Formula	Space group	System	Theory	Remark	Result
CrPd<sub>3</sub>Cu<sub>3</sub>	P6<sub>3</sub>/m	-	DFT (PBEsol)	not the ground state	elastic modulus C<sub>13</sub> 106.5 GPa; elastic modulus C<sub>33</sub> 290.8 GPa; elastic modulus C<sub>44</sub> 38.82 GPa; largest on-site spin moment 2.957 Bohr magnetons; VRH Poisson's ratio 0.356; speed of sound (longitudinal, polycrystalline) 4.924 km/s
Co<sub>2</sub>Zn<sub>2</sub>Ga (1 0 0)	P4/mbm	slab thickness = 5.9 Å	AM05	-	workfunction 3.9 eV
AgCu<sub>4</sub>Zn<sub>5</sub> (1 1 0)	P4/mmm	slab thickness = 6.0 Å	SG4	doubtful: it includes the strain energy of another functional's geometry	surface energy 1.4 J/m2
Ti3Al	P63/mmc	Zn substituting for Ti, 1 in 18	DFT-LDA	doubtful: it includes the strain energy of another functional's geometry	substitutional energy 0.3 eV
Sr<sub>2</sub>Bi<sub>2</sub>O<sub>2</sub>Te<sub>3</sub>	C2/m	-	r2SCAN meta-GGA	-	cell parameter a 14.43 Å; unit-cell parameter b 4.297 Å; c-axis length 9.746 Å
Ta<sub>3</sub>Mn	Pm-3n	neutral tantalum-on-manganese antisite defect, 32-atom supercell, Mn-rich conditions	r2SCAN-L	doubtful: it includes the strain energy of another functional's geometry	formation enthalpy 0.7 eV
Mg4YPt2	P42/mnm	-	DFT (PBEsol)	-	formation energy per atom -0.6 eV atom⁻¹
BaNiGe<sub>2</sub> (10-10)	R-3m	slab thickness = 11.7 Å	DFT (PBEsol)	-	computed band-gap energy 0.0 eV
Y<sub>3</sub>CuZn<sub>2</sub> (1 0 1)	P4/mmm	slab thickness = 6.6 Å	r2SCAN meta-GGA	-	surface energy 1.3 J/m2
NiAs-type AlP	-	silicon substitutional on phosphorus, doped with 2.78% silicon	HISS	-	density of electronic states g(E) within roughly 0.4 eV on either side of the Fermi level 0.124 states/eV per atom
Ag5Al2	R-3m	(10-11) surface, 10.0 Å film	r2SCAN meta-GGA	doubtful: the cells may differ in a second way, such as a distortion that only some of them made, so their differences needn't come from the stated change	surface energy 1.0 J/m2
V5Si	Cmmm	(010) surface, 18.3 Å film	HSE12s	-	density of electronic states g(E) within roughly 0.2 eV on either side of the Fermi level 0.597 states/eV per atom
4Hc-TaSe<sub>2</sub>	-	tin substitutional on selenium (site 1 of 4), 1 in every 24 substituted	rVV10	-	density of electronic states g(E) within roughly 0.4 eV on either side of the Fermi level 0.665 states/eV per atom
Ba<sub>2</sub>Au<sub>3</sub>Zn<sub>4</sub>Sn	C222	neutral tin-on-gold antisite defect (4-fold site), 30-atom supercell, elemental reference states	HSE06 hybrid DFT	doubtful: it includes the strain energy of another functional's geometry	formation enthalpy 0.1 eV
MgSc<sub>14</sub>Hf	P4/mmm	neutral scandium vacancy (site 5 of 5), 32-atom supercell, elemental reference states	r2SCAN+SOC	doubtful: it includes the strain energy of another functional's geometry	formation enthalpy 2.0 eV
BaMg<sub>2</sub>	P6<sub>3</sub>/mmc	neutral magnesium vacancy (12-fold site), 36 atoms per supercell	r2SCAN meta-GGA	-	density of electronic states g(E) within roughly 0.4 eV on either side of the Fermi level 0.779 states/eV per atom
L12 Fe<sub>3</sub>Ni (1 1 1)	-	slab thickness = 4.0 Å	DFT-LDA	doubtful: it includes the strain energy of another functional's geometry	surface energy 2.7 J/m2
Sc4SiGe3O14	P1	-	HLE16	-	reciprocal of the direction-averaged inverse hole effective mass 2.619 m_0
CrNi<sub>2</sub> (0 0 1)	I4/mmm	slab thickness = 10.7 Å	MEAM (force field)	-	surface energy 1.8 J/m2
Ti<sub>3</sub>Pt<sub>2</sub>NiSi<sub>3</sub> (11-20)	P3m1	slab thickness = 4.1 Å	r2SCAN meta-GGA	-	average nearest-neighbour interatomic distance 2.360 Å; slab thickness between the outermost nuclei 2.114 Å; separation of the closest pair of atoms 2.252 Å
Ba<sub>2</sub>Ta<sub>2</sub>O<sub>7</sub>	C2/m	-	r2SCAN meta-GGA	-	formation energy per atom -3.2 eV atom⁻¹
BaInGa<sub>2</sub>Ge (1 0 0)	C2	slab thickness = 4.8 Å	r2SCAN meta-GGA	-	workfunction 3.8 eV
Pt<sub>4</sub>Cu (1 1 0)	I4/m	slab thickness = 8.6 Å	HSE06 hybrid DFT	doubtful: it includes the strain energy of another functional's geometry	surface energy 2.3 J/m2
Ca<sub>2</sub>Cu<sub>3</sub>AlGe<sub>4</sub>	P-4m2	neutral nitrogen interstitial defect, 30-atom supercell, elemental reference states	r2SCAN+D3(BJ)+SOC	doubtful: it includes the strain energy of another functional's geometry	formation enthalpy 0.9 eV
B2 CoAl	Pm-3m	B substituting for Al, 3.12% B	HSE06 hybrid DFT	doubtful: the k-mesh, or the interpolation on it, may be too coarse	density of electronic states g(E) within roughly 0.4 eV on either side of the Fermi level 0.278 states/eV per atom
SrSnS<sub>2</sub>	Pmn2<sub>1</sub>	-	r2SCAN meta-GGA	-	computed band-gap energy 0.7 eV
Ag<sub>4</sub>Al (1 1 0)	I4/m	slab thickness = 4.5 Å	HISS	-	computed band-gap energy 0.0 eV
K<sub>3</sub>MgZn<sub>2</sub>As<sub>3</sub>O<sub>12</sub>	C2	-	MACE-MPA-0 (machine-learned potential)	-	cell volume per atom 18 Å³ per atom
Sc<sub>2</sub>MnNiO<sub>6</sub> (0 1 0)	P2<sub>1</sub>/c	slab thickness = 10.7 Å	HSE06 hybrid DFT	not the ground state	net magnetization 0.5 μB per atom
ordered ZnSnP<sub>1.5</sub>As<sub>0.5</sub>	C2	-	MACE-MPA-0 (machine-learned potential)	-	formation energy per atom -0.2 eV atom⁻¹
SrAg<sub>3</sub>Ga<sub>9</sub>	P-1	neutral gallium vacancy (site 4 of 5), 26-atom supercell, elemental reference states	r2SCAN meta-GGA	doubtful: a label or description may not fit the structure that was computed	formation enthalpy -0.3 eV
NbCuTe2	P21/m	(001) surface, 20.6 Å film	MACE-MPA-0 (machine-learned potential)	-	surface energy 0.5 J/m2